DFT (PBEsol) gives monoclinic SnGe2SSeTe (Cm) a mean nearest-neighbour (NN) distance of germanium for a coordination number of 3 of 2.644 Å and a mean nearest-neighbour (NN) distance of tin for a coordination number of 3 of 2.900 Å. hybrid DFT (HSE06) predicts that RbGeH3 (P21/m) (remark: doubtful: two programs disagree under PBEsol) has a mean nearest-neighbour (NN) distance of germanium for a coordination number of 3 of 1.607 Å.